r2SCAN+rVV10 run on SiH2(NHtBu)2 adsorbed on amorphous InGaZnO4 with 6.9 OH per nm², coverage 0.43 per nm², intact (remark: not checked against measurements; one small patch, and a learned potential made the glass; the surface is metastable, as it has a lower form; a bond of the surface opens) finished: E_ads (negative for stable adsorption) = -1.69 eV
rev-vdW-DF2 run on C2H2_ads on iridium (211) (remark: this method missed its lab check) finished: adsorption energy (negative values indicate binding) = -3.42 eV, E_f (vs. CH4(g), H2(g)) = 1.08 eV
r2SCAN+rVV10 run on COS adsorbed on the hydroxylated monoclinic ZrO2 (-111) surface (4.5 bridging OH/nm²), coverage 0.75 per nm², intact (remark: not checked against measurements; a bond of the surface opens) finished: E_ads (negative for stable adsorption) = -1.16 eV
rev-vdW-DF2 run on Al(dmap)Cl2 adsorbed on Al/Ni-terminated NiAl(110), dmap: 1-dimethylamino-2-propoxide (remark: this method missed its lab check; an adsorbate has partly split) finished: adsorption energy (negative values indicate binding) = -1.74 eV, formation energy (against Al(s), CH4(g), H2O(g), NH3(g), HCl(g) and H2(g)) = -1.25 eV
r2SCAN+rVV10//rev-vdW-DF2 run on MoH2Cp2 adsorbed on Mo(111) (remark: the same calculation in rev-vdW-DF2 missed its lab check; some starts fell apart, so it may be short-lived) finished: adsorption energy (negative values indicate binding) = -4.16 eV, formation energy relative to Mo(s), CH4(g) and H2(g) = 9.02 eV
optB88-vdW//rev-vdW-DF2 run on O3 adsorbed on Rh(111) precovered with 6.0 Cl per nm², 1.01 nm² cell (remark: the same calculation in rev-vdW-DF2 missed its lab check on clean surfaces; an adsorbed state may be short-lived; it may split as it lands) finished: adsorption energy (negative values indicate binding) = -2.31 eV
ωB97M-V//r2SCAN+rVV10 run on Si(OEt)4 adsorbed on Si(100)-(2×1), with one H on each dimer atom, coverage 0.85 per nm², intact (remark: not checked against measurements) finished: E_ads (negative for stable adsorption) = -0.69 eV
rev-vdW-DF2//r2SCAN+rVV10 run on CF4 adsorbed on fluorinated monoclinic HfO2(-111), with 18.3 F per nm², coverage 0.76 per nm², intact (remark: not checked against measurements; the surface is metastable, as it has a lower form) finished: E_ads (negative for stable adsorption) = -0.18 eV
ωB97M-V//r2SCAN+rVV10 run on ClF3/MgO(100), clean surface, coverage 0.71 per nm², intact (remark: not checked against measurements; at best metastable, as a reacted form is lower in r2SCAN+rVV10) finished: E_ads (negative for stable adsorption) = -1.31 eV
ωB97M-V//r2SCAN+rVV10 run on SiMe3(NH2) adsorbed on α-cristobalite SiO2(101) with 4.9 single silanols per nm², coverage 0.61 per nm², intact (remark: the same calculation in r2SCAN+rVV10 missed its lab check) finished: E_ads (negative for stable adsorption) = -0.83 eV
r2SCAN+rVV10 run on atomic Cl adsorbed on GaN(0001), with three Cl for every four top Ga atoms, coverage 0.95 per nm² (remark: not checked against measurements; the slab has an unscreened polarization field; at best metastable, as a reacted form is lower in r2SCAN+rVV10) finished: E_ads (negative for stable adsorption) = -1.02 eV, E_ads (vs. ½ Cl2) = 0.29 eV
ωB97M-V//r2SCAN+rVV10 run on Ta(NtBu)(NEt2)3 adsorbed on fluorinated α-Al2O3(0001), with 15.3 bridging F per nm², coverage 0.73 per nm², intact (remark: not checked against measurements) finished: E_ads (negative for stable adsorption) = -0.96 eV
rev-vdW-DF2 run on H2 adsorbed on TiN(111) terminated by a complete O layer on the sites of the next N layer, coverage 1.08 per nm², intact (remark: not checked against measurements; an idealized termination) finished: E_ads (negative for stable adsorption) = -0.05 eV
HSE06-D3//r2SCAN+rVV10 run on Si2Cl6 adsorbed on fluorinated wurtzite ZnO(10-10), with 11.9 F per nm², coverage 0.75 per nm², intact (remark: not checked against measurements; the surface is metastable, as it has a lower form; at best metastable, as a reacted form is lower in r2SCAN+rVV10) finished: E_ads (negative for stable adsorption) = -0.79 eV
rev-vdW-DF2 run on H2_ads on ruthenium (10-15) (remark: this method missed its lab check) finished: adsorption energy (negative values indicate binding) = -0.61 eV
r2SCAN+rVV10//rev-vdW-DF2 run on cyclo[CH2CH2CH2CHCH] adsorbed on Ni/Si-terminated NiSi(111) (remark: the same calculation in rev-vdW-DF2 missed its lab check) finished: adsorption energy (negative values indicate binding) = -1.97 eV, E_f (vs. CH4(g), H2(g)) = 3.46 eV
RPBE-D3//r2SCAN+rVV10 run on HfCp2Me2 adsorbed on β-Si3N4(0001) with 6.0 NH2 and 6.0 NH per nm², coverage 0.67 per nm², intact (remark: not checked against measurements) finished: E_ads (negative for stable adsorption) = -0.70 eV
rev-vdW-DF2//r2SCAN+rVV10 run on adsorbed SiH2Cl2 on an unsupported MoS2 monolayer, coverage 0.72 per nm², intact (remark: not checked against measurements) finished: E_ads (negative for stable adsorption) = -0.32 eV
RPBE-D3//r2SCAN+rVV10 run on 3-hexyne adsorbed on 4H-SiC(0001), with one OH on each top Si atom, coverage 1.02 per nm², intact (remark: not checked against measurements; an idealized termination) finished: E_ads (negative for stable adsorption) = -0.50 eV
rev-vdW-DF2 run on SiMe3(NHSiMe3) adsorbed on bare Co(0001), coverage 0.68 per nm², intact (remark: the same calculation in r2SCAN+rVV10 missed its lab check; at best metastable, as a reacted form is lower in r2SCAN+rVV10) finished: E_ads (negative for stable adsorption) = -0.66 eV
optB88-vdW//rev-vdW-DF2 run on Ni(iPr-dad)2 adsorbed on Ni-terminated δ-Ni2Si(100) (axes b < a < c), iPr-dad: 1,4-diisopropyl-1,4-diazabutadiene (remark: the same calculation in rev-vdW-DF2 missed its lab check) finished: adsorption energy (negative values indicate binding) = -2.31 eV, E_form using solid Ni and CH4, NH3 and H2 gases as references = 13.09 eV
vdW-DF2 run on single nitrogen atom adsorbed on the clean β-Mo2N(001) surface, coverage 0.69 per nm² (remark: the same calculation in r2SCAN+rVV10 missed its lab check; the surface is metastable, as it has a lower form) finished: E_ads (negative for stable adsorption) = -5.79 eV, E_ads (vs. ½ N2) = -0.67 eV
RPBE-D3//r2SCAN+rVV10 run on HfCl4 adsorbed on fluorinated bixbyite In2O3(111), with 3.4 bridging F per nm², coverage 0.56 per nm², intact (remark: not checked against measurements; a bond of the surface opens) finished: E_ads (negative for stable adsorption) = -1.79 eV
RPBE//rev-vdW-DF2 run on WOI3_ads on tungsten (110) (remark: the same calculation in rev-vdW-DF2 missed its lab check; some starts fell apart, so it may be short-lived) finished: adsorption energy (negative values indicate binding) = -3.97 eV, E_form using solid W and HI, H2O and H2 gases as references = -4.60 eV